formula & symmetry & case & method & remark & relative energy vs. the P-4m2 ordering with 17% heteroatomic pairs [meV atom⁻¹] \\
\hline
Ga2BiSb & P-4m2, no. 115 & 33% unlike-species pairs, P-4m2 ordering & ωB97X & doubtful: it includes the strain energy of another functional's geometry & -6.042 \\